We ran r²SCAN+U and HSE06 on Ba$_4$CoO$_{12}$Re$_2$ [R-3m] and found that its frequency of the highest polar LO mode is 843 cm⁻¹.

When O$_4$TaV [P2$_1$/c] is calculated with r²SCAN+U and HSE06, the frequency of the highest polar LO mode is 817 cm⁻¹.